Calculated properties

Formula & Space group & Theory & Relative energy E_rel vs. the P4/mmm (form 1) polymorph [meV per atom] \\
\hline
BaCaZr₂O₆ & Cmmm & DFT (PBEsol) & -22.32 \\